Calculated properties

ordered Sn₀.₅Si₀.₅O₂ [No. 216] / DFT (r2SCAN) / enthalpy of mixing ΔH_mix from the Fd3̄m end members SiO₂ and SnO₂ 17.57 meV per atom
ordered Sn₀.₂₅Si₀.₇₅O₂ [No. 115] / revPBE0 (remark: doubtful: it includes the strain energy of another functional's geometry) / enthalpy of mixing ΔH_mix from the Fd3̄m end members SiO₂ and SnO₂ 32.94 meV per atom
ordered Sn₀.₇₅Si₀.₂₅O₂ [No. 115] / DFT (PBEsol) (remark: doubtful: the cell and its end members may not have kept one structure) / enthalpy of mixing ΔH_mix from the Fd3̄m end members SiO₂ and SnO₂ 24.60 meV per atom